First-principles data

* hydrogen-passivated Si(100)-2×1 surface with one hydrogen atom on each dimer atom, etch step (*Si)2(*SiH)Si(OH) + H2O(g) + NH3(g) → (*Si)(*SiH)Si(OH)2 + *SiH + NH3(g) (H2O breaking the Si-Si back bond, with NH3 as the proton's relay), lateral cell size: 1.18 nm²: HSE06-D3(BJ)//r²SCAN+rVV10 with a ωB97M-V cluster correction (remark: not checked against measurements) co-adsorption energy of both molecules before reaction (negative if bound) -0.95 eV, reaction energy (from the separated reactants to the separated products) -0.41 eV, reaction energy (from the separated reactants to the adsorbed products, before desorption) -0.93 eV, desorption energy of the gaseous product 0.51 eV
* 2×1-reconstructed Si$_{0.5}$Ge$_{0.5}$(100) surface, one H per dimer atom, etch step (*Si)2GeF2 + HF(g) + H2O(g) → (*Si)GeF3 + *SiH + H2O(g) (HF breaking the Ge-Si back bond, with H2O as the proton's relay; once the site has reacted with 1 HF), starting geometry around one Ge atom: Ge-F bonds of 1.74 and 1.76 Å, Ge-Si bonds of 2.39 and 2.39 Å, in a cell of 1.22 nm²: ωB97M-V//r²SCAN+rVV10 with a CCSD(T) cluster correction (remark: not checked against measurements; one random arrangement of the alloy) co-adsorption energy of both molecules before reaction (negative if bound) -0.87 eV, reaction energy (from the separated reactants to the separated products) 0.05 eV, reaction energy (from the separated reactants to the adsorbed products, before desorption) -0.33 eV
* α-cristobalite SiO$_{2}$(101) at a single-silanol coverage of 4.9 groups/nm², etch step (*O)3Ti(OH) + HF(g) + H2O(g) → (*O)3TiF + H2O(g) + H2O(g) (HF replacing OH, with H2O as the proton's relay; Ti in place of the reacting Si atom), lateral cell size: 1.63 nm²: r²SCAN+rVV10 (remark: not checked against measurements; a lower adsorbed state, with the proton already passed, may exist) co-adsorption energy of both molecules before reaction (negative if bound) -1.56 eV
* β-Si$_{3}$N$_{4}$(0001) (Cl: 6.0 nm⁻², NH: 6.0 nm⁻²), etch step (*N)2(*NH)SiCl + HF(g) + HF(g) → (*N)2(*NH)SiF + HCl(g) + HF(g) (HF replacing Cl, with a second HF as the proton's relay), lateral cell size: 1.50 nm²: HSE06-D3(BJ)//r²SCAN+rVV10 with a ωB97M-V cluster correction (remark: not checked against measurements) co-adsorption energy of both molecules before reaction (negative if bound) -0.52 eV, reaction energy (from the separated reactants to the separated products) -0.54 eV, reaction energy (from the separated reactants to the adsorbed products, before desorption) -0.98 eV, desorption energy of both gaseous products 0.44 eV
* amorphous Si$_{2}$N$_{2}$O with surface concentrations [NH$_{2}$] = 1.7 nm⁻², [OH] = 3.4 nm⁻² and [NH] = 3.4 nm⁻², etch step (*N)(*O)2Si(NH2) + HF(g) + H2O(g) → (*N)(*O)2SiF + H2O(g) + NH3(g) (HF replacing NH2, with H2O as the proton's relay), Si site with initial bond lengths Si-O 1.63, 1.64 Å and Si-N 1.71, 1.72 Å, breaking the 1.71 Å bond, 1.18 nm² cell: RPBE//r²SCAN+rVV10 (remark: not checked against measurements; one patch of a glass that a learned potential made; one site of one small amorphous model; the surface is metastable, as it has a lower form) co-adsorption energy of both molecules before reaction (negative if bound) -0.74 eV
* (OH + H)/GaN(10-10) (1 OH per top Ga site, 1 H per top N site), etch step *Ga + *OH + HCl(g) + H2O(g) → *Ga-Cl + H2O(g) + H2O(g) (HCl turning OH into H2O, with H2O as the proton's relay), lateral cell size: 0.99 nm²: r²SCAN+rVV10 (remark: not checked against measurements) co-adsorption energy of both molecules before reaction (negative if bound) -1.14 eV, reaction energy (from the separated reactants to the separated products) -0.58 eV, reaction energy (from the separated reactants to the adsorbed products, before desorption) -1.52 eV, desorption energy of both gaseous products 0.95 eV
* AlN(0001) with 75% of the top-layer Al atoms terminated by OH and 25% by H$_{2}$O, etch step *Al + *OH + HF(g) + H2O(g) → *Al-F + H2O(g) + H2O(g) (HF turning OH into H2O, with H2O as the proton's relay), lateral cell size: 1.00 nm²: r²SCAN+rVV10 (remark: not checked against measurements; the polar slab has an unscreened field; the surface is metastable, as it has a lower form) co-adsorption energy of both molecules before reaction (negative if bound) -1.15 eV, reaction energy (from the separated reactants to the separated products, at the best site found) -0.52 eV
* InP(100)-(2×2), ending in P dimers with one H each, etch step *In + *PH + HF(g) + H2O(g) → *In-F + *PH-H + H2O(g) (HF splitting its H-F bond over In and PH, with H2O as the proton's relay), in-plane supercell area: 1.39 nm2: r²SCAN+rVV10 (remark: not checked against measurements) co-adsorption energy of both molecules before reaction (negative if bound) -1.10 eV, reaction energy (from the separated reactants to the separated products) -0.66 eV, reaction energy (from the separated reactants to the adsorbed products, before desorption) -1.18 eV, desorption energy of the gaseous product 0.52 eV
* hydrogen-passivated Ge(100)-2×1 surface with one hydrogen atom on each dimer atom, etch step (*Ge)2(*GeH)GeH + H2O(g) + H2O(g) → (*Ge)(*GeH)GeH(OH) + *GeH + H2O(g) (H2O breaking the Ge-Ge back bond, with a second H2O as the proton's relay), lateral cell size: 1.28 nm²: RPBE//r²SCAN+rVV10 (remark: not checked against measurements) co-adsorption energy of both molecules before reaction (negative if bound) 0.09 eV, reaction energy (from the separated reactants to the separated products) 1.06 eV, reaction energy (from the separated reactants to the adsorbed products, before desorption) 1.10 eV, desorption energy of the gaseous product -0.03 eV
* aminated monoclinic HfO2(001), with 3.8 bridging NH2 and 3.8 bridging OH per nm², etch step *Hf + *NH2 + HF(g) + NH3(g) → *Hf-F + NH3(g) + NH3(g) (HF turning NH2 into NH3, with NH3 as the proton's relay), 1.06 nm² cell: r²SCAN+rVV10 (remark: not checked against measurements; the surface is metastable, as it has a lower form) co-adsorption energy of both molecules before reaction (negative if bound) -1.47 eV, reaction energy (from the separated reactants to the separated products) -0.30 eV, reaction energy (from the separated reactants to the separated products, at the best site found) -1.10 eV, reaction energy (from the separated reactants to the adsorbed products, before desorption) -2.00 eV